{"compound": "Ca1 Ga1 Li1 P2", "space_group": "#12", "method": "r2SCAN", "splitting of the top two valence bands [eV]": 0.11}
{"compound": "Cl2 Cu2 Se1", "space_group": "#15", "method": "r2SCAN", "hyperbolic window width [eV]": 0.11, "average imaginary part of the interband relative permittivity (800–2500 nm)": 16}
{"compound": "Pb2 Se6 Sn1 Sr3", "space_group": "#12", "method": "r2SCAN+rVV10", "atomic volume [Å³ per atom]": 29.6}
{"compound": "Co1 Ni2 Rh1 Sc4", "space_group": "#166", "method": "r2SCAN", "λ_dip (reflectance) [nm]": 510, "minimum reflectance of the dip [%]": 37}
{"compound": "La2 Y1", "space_group": "#166", "method": "r2SCAN", "magnetic moment at the La site [Bohr magnetons]": 0.13, "magnetic moment at the Y site [Bohr magnetons]": 0.39}
{"compound": "Pr2PdGa12", "space_group": "P4/nbm", "method": "r2SCAN", "remark": "metallic, and in good metals electrons carry most of the heat", "K/G": 1.67, "longitudinal wave velocity [km s⁻¹]": 4.44, "transverse sound velocity [km s⁻¹]": 2.56, "mean acoustic wave velocity [km s⁻¹]": 2.84, "Debye temperature θ_D [K]": 316, "κ_min [W m-1 K-1]": 0.74}
{"compound": "Cu3GeSe2S2", "space_group": "C2", "method": "r2SCAN", "lightness in the CIE L*a*b* color space": 56, "a* value": 3, "b* (CIELAB color)": 3, "CIELAB chroma C*": 4}
{"compound": "PbY2Br2", "space_group": "R-3m", "method": "r2SCAN+rVV10", "effective mass of electrons in the (001) plane [m0]": 0.26, "m_e*[001] [m0]": 3.3}
{"compound": "Al1 La1 N1 Pd1", "space_group": "#129", "method": "r2SCAN", "bulk modulus K [GPa]": 122}
{"compound": "Gd1 Nb1 O6 Sr2", "space_group": "#14", "method": "r2SCAN", "average QTAIM atomic volume of Sr [Å3]": 16.6, "average QTAIM atomic volume of Gd [Å3]": 14.1, "average QTAIM atomic volume of Nb [Å3]": 8.9, "average QTAIM atomic volume of O [Å3]": 14.5}
{"compound": "Fe5 Mn3", "space_group": "#25", "method": "r2SCAN", "electronic DOS at the Fermi energy [per eV per atom]": 0.84}
{"compound": "In3 La4 Ni2", "space_group": "#10", "method": "r2SCAN", "Ni-site V_zz [×10²¹ V/m²]": -8.23, "asymmetry parameter of the electric field gradient at Ni": 0.62, "Ni NQCC (absolute value) [MHz]": 32.2, "highest Ni NQR frequency [MHz]": 17.1}
{"compound": "Cs2 O12 Pa3 Pu1", "space_group": "#166", "method": "r2SCAN", "effective mass of electrons in the (001) plane [m0]": 42}
{"compound": "Hf5 In1 Ru6", "space_group": "#71", "method": "r2SCAN", "ħω_p (intraband, unscreened) [eV]": 3.69, "minimum principal-axis bare plasma energy ħω_p,min [eV]": 3.52, "energy of the lowest plasmon mode [eV]": 15.06, "solar-weighted absorptance of an optically thick sample [%]": 49, "luminous transmittance T_lum for a 10 nm thin film [%]": 22, "hyperbolic window width [eV]": 0.00}
{"compound": "CoMnIO6", "space_group": "P-31c", "method": "HSE06", "maximum absolute local magnetic moment on Mn (atomic-sphere integration) [Bohr magnetons]": 4.31}
{"compound": "Bi1 Br6 Cs2 Cu1", "space_group": "#225", "method": "r2SCAN+rVV10 shifted to the HSE06 gap", "direct-transition absorption coefficient α(589 nm) [per μm]": 0.00, "theoretical maximum power conversion efficiency of a 0.5 μm thick solar cell from direct absorption [%]": 3.3}
{"compound": "As2 Ba2 Fe2 N1", "space_group": "#12", "method": "r2SCAN", "net spin moment [μB per atom]": 0.00}
{"compound": "NASICON-type Na4Hf2Ge3O12", "method": "r2SCAN shifted to the HSE06 gap", "n(E ⊥ c) at 589 nm": 1.74, "refractive index n_c at 589 nm": 1.72}
{"compound": "Ga1 Ge3 Mg4", "space_group": "#25", "method": "r2SCAN", "lightness in the CIE L*a*b* color space": 75, "a* value": 2, "b* (CIELAB color)": -8, "CIELAB chroma C*": 9}
{"compound": "Ca1 Mg2 Ni1", "space_group": "#63", "method": "r2SCAN", "enthalpy of formation [eV/atom]": -0.10}
{"compound": "Ir1 Na1 O6 Sr2", "space_group": "#14", "method": "r2SCAN", "average QTAIM atomic volume of Na [Å3]": 7.2, "average QTAIM atomic volume of Sr [Å3]": 16.5, "average QTAIM atomic volume of Ir [Å3]": 9.9, "average QTAIM atomic volume of O [Å3]": 14.0}
{"compound": "In2MoSbO8", "space_group": "Cmmm", "method": "r2SCAN+U", "average electron effective mass [m0]": 2.30}
{"compound": "Pd2 Pt3 Zn3", "space_group": "#71", "method": "r2SCAN", "enthalpy of formation [eV/atom]": -0.48}
{"compound": "Se1 Te5 Y4", "space_group": "#12", "method": "r2SCAN+rVV10", "ε_2 at 3 eV excluding the intraband (Drude) term": 9.2, "ε_2 at 5 eV excluding the intraband (Drude) term": 7.6}